PtSi in Pnma, Co on Pt's site
functional: PBEsol
remark: the crystal distorts easily, so it may depend on the cell
relaxation volume V_rel calculated with a supercell of 192 lattice sites: -6.8 Å^3
d_min(defect–Si): 2.31 Å
Q_Bader(Co), defect atom: -0.32 e

amorphous Al2O3 with 7.2 F per nm², C atom (in CH3; bonded to 3 H, and to Al of the surface) of reacted GaMe3 (split into C2H6Ga (on F) and CH3 (on Al)), coverage 0.90 per nm²
functional: r2SCAN ΔSCF on r2SCAN+rVV10 geometries
remark: not checked against measurements; one small patch, and a learned potential made the glass; the surface is metastable, as it has a lower form; other products may be lower
C 1s CLS (ref.: C bonded to 3 H and Ga in GaMe3 gas): 0.22 eV
initial-state part of the C 1s shift (relative to C bonded to 3 H and Ga in gaseous GaMe3): 0.94 eV
final-state (screening) part of the C 1s shift (relative to C bonded to 3 H and Ga in gaseous GaMe3): -0.72 eV

hexagonal Ta2AlC in No. 194, interstitial hydrogen diffusion, highest saddle point for diffusion in the (001) plane, H coordinated by 2 Al and 1 Ta
functional: r2SCAN
energy ħω of the lower of the two H modes transverse to the diffusion path (frozen lattice): 151 meV
upper local-mode energy ħω_⊥ of hydrogen transverse to the path (frozen host): 192 meV

isolated neutral Ca–Mn diatomic system, state: lowest found, ratio: interaction energy / unscreened nuclear repulsion energy
functional: scalar-relativistic r2SCAN
remark: not checked against measurements
screening function at an interatomic distance of 0.5 Å: 0.0668
screening function at an interatomic distance of 0.6 Å: 0.0444
screening function at an interatomic distance of 0.7 Å: 0.0281
screening function at an interatomic distance of 0.8 Å: 0.0185
screening function at an interatomic distance of 0.9 Å: 0.0129
screening function at an interatomic distance of 1 Å: 0.00901

Zr-substituted rutile TiO2 (4 Zr_Ti per 8-f.u. cell), one quasirandom arrangement, vanishing stress tensor, sp. gr. Cm, ideal rutile crystal axes labeled so that a ≤ b
functional: r2SCAN+rVV10
remark: this method missed its lab check; the cell is polar, so this may be a frozen ferroelectric's response; its symmetry isn't settled; undoped rutile TiO2 comes out much too soft
soft-mode frequency along the a axis: 11 cm⁻¹
soft-mode frequency along the b axis: 11 cm⁻¹
polar soft-mode frequency ωSM along c: 75 cm⁻¹
relative contribution of the soft mode to the lattice dielectric constant along a: 0.98
relative contribution of the soft mode to the lattice dielectric constant along b: 0.98
proportion of the ionic dielectric response along c arising from the soft phonon: 0.53

wurtzite ZnO in P63mc, Sn on Zn's site next to Sn on Zn's site, charge +2
functional: r2SCAN
Bader effective charge of an individual O atom at a distance of 1.6 Å from the defect center: -1.26 e
average Bader charge of 4 O atoms 2.6 Å from the defect center: -1.27 e
Bader effective charge of an individual Zn atom at a distance of 2.8 Å from the defect center: 1.26 e
Bader effective charge of an individual Zn atom at a distance of 2.9 Å from the defect center: 1.26 e
average Bader charge of 2 O atoms 3.3 Å from the defect center: -1.27 e
average Bader charge of 2 O atoms 3.6 Å from the defect center: -1.28 e

freestanding (010)-oriented antipolar Pbca HfO2 thin film with a thickness of 6 cation layers, Miller indices referred to a 10.0 × 5.2 × 5.0 Å cell, under -3% biaxial strain, clean surfaces
functional: r2SCAN+rVV10
remark: not checked against measurements
surface energy (mean of both faces, relative to the equally strained crystal): 2.34 J/m²
energy above the unstrained bulk P21/c phase: 678.9 meV per cation
excess energy of the equally strained parent bulk over the zero-strain bulk monoclinic polymorph (P21/c): 102.4 meV per cation
magnitude of the vacuum-level step across the film: 0.00 eV

α-In2Se3-type monolayer of Ga2S3 in its polar form, the polar form is taken with its fourfold metal below and sixfold above, in an applied vertical field D/ε0, positive upward, atoms held fixed, steps are vacuum above minus below, without the applied field's own drop
functional: HSE06 on r2SCAN+rVV10 geometries
remark: not checked against measurements
potential step under an external out-of-plane electric field of -2 V/nm: -3123.9 mV
potential step under an external out-of-plane electric field of 0 V/nm: -1662.9 mV
potential step under an external out-of-plane electric field of 2 V/nm: -200.0 mV